Calculated properties

With HISS, we obtain for titanium incorporated on the zirconium sublattice (Ti_Zr) in monoclinic zirconium dioxide (total spin moment of 2 μB in the +2 charge state and 1 μB in the +1 charge state) (remark: the same atoms are lower as another defect; such values missed their lab check) a vertical emission energy if radiative (electron capture at charge +2) of 3.92 eV. With r2SCAN, we obtain for Mn on Si's site in Si2N2O [Cmc21] (net spin 4 μB at charge -1 and 5 μB at charge -2) (remark: such energies were too low in their lab check) a vertical emission energy if radiative (electron capture at charge -1) of 1.21 eV, a vertical photoionization energy (electron release from charge -2) of 3.14 eV, a vertical emission energy if radiative (hole capture at charge -2) of 2.48 eV and a vertical photoionization energy (hole release from charge -1) of 4.42 eV. Calculations on Cu on Zn's site next to a vacancy of Zn in wurtzite ZnO [P63mc] (net spin 4 μB at charge +1 and 3 μB at charge 0) with HSE06 (remark: the spin is unsure; such energies were too low in their lab check) yield a vertical emission energy if radiative (electron capture at charge +1) of 1.44 eV and a vertical photoionization energy (hole release from charge +1) of 1.11 eV. Calculations on rhodium incorporated on the hafnium sublattice (Rh_Hf) in HZO [#7] (total spin moment of 2 μB in the +1 charge state and 1 μB in the 0 charge state) with HISS (remark: such values missed their lab check) yield a vertical emission energy if radiative (electron capture at charge +1) of 4.05 eV and a vertical photoionization energy (electron release from charge 0) of 6.19 eV. With HISS, we obtain for Ti on Hf's site next to interstitial N in monoclinic HfO2 [P21/c] (net spin 0 μB at charge +1 and 1 μB at charge 0, in a metastable form at charge 0) (remark: one charge is never the lowest (negative U); the host also self-traps holes; such values missed their lab check) a vertical emission energy if radiative (hole capture at charge 0) of 2.73 eV and a vertical photoionization energy (hole release from charge +1) of 4.83 eV. Calculations on tantalum at an interstitial site (Ta_i) in β-silicon nitride [#176] (total spin moment of 2 μB in the +3 charge state and 3 μB in the +2 charge state) with DD-r2SCAN (remark: such values missed their lab check) yield a vertical emission energy if radiative (electron capture at charge +3) of 5.33 eV, a vertical photoionization energy (electron release from charge +2) of 6.30 eV, a vertical emission energy if radiative (hole capture at charge +2) of 0.65 eV and a vertical photoionization energy (hole release from charge +3) of 1.62 eV. Calculations on fluorine incorporated on the oxygen sublattice (F_O) in cubic yttria [#206] (total magnetization (μB): 1 for q = 0, 0 for q = -1, metastable minimum for q = -1) with HSE06 (remark: a lower electronic state was found; the host also self-traps holes; such energies were too low in their lab check) yield a vertical emission energy if radiative (hole capture at charge -1) of 4.61 eV. Calculations on Li on Ga's site next to interstitial H in β-Ga2O3 [C2/m] (on the Ga site with 4 O neighbours at a mean 1.84 Å, net spin 1 μB at charge 0 and 0 μB at charge -1) with HISS (remark: such values missed their lab check) yield a vertical emission energy if radiative (electron capture at charge 0) of 1.94 eV and a vertical photoionization energy (electron release from charge -1) of 4.81 eV. Calculations on cobalt incorporated on the hafnium sublattice (Co_Hf) in hafnium orthosilicate [#141] (total spin moment of 6 μB in the +1 charge state and 5 μB in the 0 charge state) with HISS (remark: the same atoms are lower as another defect; the spin is unsure; such values missed their lab check) yield a vertical emission energy if radiative (electron capture at charge +1) of 5.73 eV and a vertical photoionization energy (hole release from charge +1) of 2.48 eV. With HSE06, we obtain for scandium incorporated on the aluminum sublattice (Sc_Al) in rhombohedral perovskite LAO (total spin moment of 1 μB in the +1 charge state and 0 μB in the 0 charge state) (remark: such energies were too low in their lab check) a vertical emission energy if radiative (electron capture at charge +1) of 4.17 eV and a vertical photoionization energy (hole release from charge +1) of 1.29 eV. With DD-r2SCAN, we obtain for the vacancy-sulfur pair (V_Ga–S_N) in α-gallium(III) nitride (total magnetization (μB): 3 for q = +1, 2 for q = 0, metastable minimum for q = 0) (remark: the spin is unsure; such values missed their lab check) a vertical emission energy if radiative (electron capture at charge +1) of 1.59 eV, a vertical photoionization energy (electron release from charge 0) of 2.86 eV, a vertical emission energy if radiative (hole capture at charge 0) of 0.83 eV and a vertical photoionization energy (hole release from charge +1) of 2.11 eV. With r2SCAN, we obtain for the vacancy-beryllium pair (V_Ga–Be_Ga) in cubic gallium(III) arsenide (total magnetization (μB): 3 for q = -1, 2 for q = -2, metastable minimum for q = -1) (remark: the spin is unsure; the pair isn't bound at some charges; such energies were too low in their lab check) a vertical emission energy if radiative (electron capture at charge -1) of 0.62 eV and a vertical photoionization energy (hole release from charge -1) of 0.34 eV. With HSE06, we obtain for beryllium incorporated on the silicon sublattice (Be_Si) in 3C-silicon carbide (total spin moment of 2 μB in the 0 charge state and 1 μB in the -1 charge state) (remark: the spin is unsure; such energies were too low in their lab check) a vertical emission energy if radiative (electron capture at charge 0) of 1.30 eV and a vertical photoionization energy (hole release from charge 0) of 0.92 eV. With HSE06, we obtain for Cu on Zn's site in zinc-blende ZnSe [F-43m] (net spin 1 μB at charge 0 and 0 μB at charge -1) (remark: such energies were too low in their lab check) a vertical emission energy if radiative (electron capture at charge 0) of 1.57 eV, a vertical photoionization energy (electron release from charge -1) of 1.97 eV, a vertical emission energy if radiative (hole capture at charge -1) of 0.45 eV and a vertical photoionization energy (hole release from charge 0) of 0.85 eV. Calculations on tantalum at an interstitial site (Ta_i) in sapphire (aluminum oxide) (total magnetization (μB): 2 for q = -1, 1 for q = -2, metastable minimum for q = -2) with DD-r2SCAN (remark: one charge is never the lowest (negative U); the spin is unsure; such values missed their lab check) yield a vertical emission energy if radiative (electron capture at charge -1) of 0.70 eV, a vertical photoionization energy (electron release from charge -2) of 3.03 eV, a vertical emission energy if radiative (hole capture at charge -2) of 7.12 eV and a vertical photoionization energy (hole release from charge -1) of 9.45 eV. With HSE06, we obtain for osmium incorporated on the titanium sublattice (Os_Ti) in rutile (titania) (total spin moment of 3 μB in the +1 charge state and 2 μB in the 0 charge state) (remark: depends on the cell's size; the host also self-traps holes; such energies were too low in their lab check) a vertical emission energy if radiative (hole capture at charge 0) of 1.39 eV and a vertical photoionization energy (hole release from charge +1) of 3.18 eV.